First-principles data

crystal; space group; case; theory; remark; result
Fe5Ir; Amm2, no. 38; -; PET-OMat-S (machine-learned potential); -; volume 11 Å³ per atom
V2Fe3Co; P63/mmc, no. 194; -; PBEsol+DMFT; -; calculated band gap 0.0 eV
ordered PbCdS0.5Se1.5; Cm, no. 8; pressurized to 4.5 GPa; sX-LDA; -; calculated band gap 0.7 eV
Cd6SnS3Se4; Cm, no. 8; -; DFT-r2SCAN; doubtful: it includes the strain energy of another functional's geometry; energy of formation -0.6 eV per atom